Simulation summary

Calculations on FeNiGe (Cmcm) with r2SCAN yield a K0 of 170 GPa.
With r2SCAN, we obtain for Pd₉Pt₆Cu₁₇ (Fm3̄m) a K0 of 189 GPa.
With r2SCAN, we obtain for Hf3O (R-3c) a K0 of 158 GPa.
With r2SCAN, we obtain for Fe₆SeO₁₂ (R3̄) a K0 of 201 GPa.
With r2SCAN, we obtain for La₃RuPb (Pnma) a K0 of 49 GPa.
With r2SCAN+U+rVV10, we obtain for Fe₃Si₄O₁₂ (P1) a K0 of 80 GPa.
With r2SCAN, we obtain for zincblende CoO a K0 of 147 GPa. Experiment gives CoO (Fm-3m) a bulk modulus of 190.5 GPa (isothermal, XRD compression).
Calculations on InSb (Pmma) with r2SCAN+rVV10 yield a K0 of 39 GPa. As measured, InSb (zincblende, F-43m) has a bulk modulus of 47 GPa.
With r2SCAN, we obtain for Mn₂NiGa (P4/nmm) a K0 of 124 GPa.
With r2SCAN, we obtain for Mn₂VGa (Fm3̄m) a K0 of 103 GPa.
Calculations on CaGaAlSe₄ (P4/nbm) with r2SCAN+rVV10 yield a K0 of 40 GPa.
Calculations on ordered Mg₀.₂₅Zn₀.₇₅S (I4/mmm) with r2SCAN yield a K0 of 92 GPa.
Calculations on CoFeIn₂O₆ (P3m1) with r2SCAN+U yield a K0 of 187 GPa.
With r2SCAN, we obtain for KBa₅Ni₆O₁₈ (P6̄2m) a K0 of 86 GPa.
With r2SCAN+U, we obtain for CeMoO₃ (Pnma) a K0 of 180 GPa.
Calculations on ScMoCrMn₃ (P6₃mc) with r2SCAN yield a K0 of 86 GPa.
With r2SCAN+rVV10, we obtain for KAsTeO₆ (P312) a K0 of 70 GPa.
With r2SCAN, we obtain for Cr₂ZnC (P6₃/mmc) a K0 of 150 GPa.
Calculations on MgMn₂Se₃ (P6₃/mcm) with r2SCAN yield a K0 of 69 GPa.
With r2SCAN, we obtain for MnPd₄Te (I4/mmm) a K0 of 51 GPa.
With PBEsol, we obtain for Ti5B4S3 (P-6m2) a K0 of 202 GPa.
With r2SCAN, we obtain for SrAuAs (P6₃/mmc) a K0 of 63 GPa.
Calculations on PrH₃ (Pmmn) with r2SCAN yield a K0 of 78 GPa.
Calculations on Ni₄Pd (Immm) with r2SCAN+rVV10 yield a K0 of 215 GPa.